rev-vdW-DF2 gives tetragonal BaCaTi2O6 (P4/mmm) (applied [110]–[001] shear of +2.25%) (remark: doubtful) a hole mass (harmonic mean over directions) of 1.160 m_e.
DFT (r2SCAN) predicts that Cs3YBr6 (Fm-3m) (at 6 GPa) (remark: doubtful) has a hole mass (harmonic mean over directions) of 0.869 m_e.
WC gives tetragonal SrPbHf2O6 (I-42m) (remark: doubtful) a hole mass (harmonic mean over directions) of 1.701 m_e.
DFT (LDA) gives rhombohedral ZnSiO3 (zinc metasilicate) (R32) (uniaxial [0001] strain of +3.6%, laterally clamped) (remark: doubtful) a hole mass (harmonic mean over directions) of 2.003 m_e.